Calculated properties

Formula, Case, Method, Remark, Result
interstitial O near the interface of amorphous HfO2 on amorphous InGa3Zn2O8, "5.9 Å into the amorphous InGa3Zn2O8 from interface 1, bonded to 1 Ga + 1 O + 1 Zn at charge 0, bonded to 3 Ga at charge -2", HISS, one site in one model; a metastable level in HSE06; the glass itself may hold the carrier; the defect moves or rebonds away from this site; its depth differs with its charge; the same calculation in HSE06 missed its lab check, "ε(0/-1) − E_VBM, a-InGa3Zn2O8 3.01 eV"
interstitial O near the interface of amorphous Al2O3 on amorphous InGa3Zn2O8, "0.2 Å into the amorphous InGa3Zn2O8 from interface 1, bonded to 1 O at charge +2, bonded to 2 Ga + 2 Zn at charge -2", r2SCAN meta-GGA, one site in one model; the glass itself may hold the carrier; the defect moves or rebonds away from this site; its depth differs with its charge; the same calculation in HSE06 missed its lab check, "ε(0/-2) − E_VBM, a-InGa3Zn2O8 0.81 eV"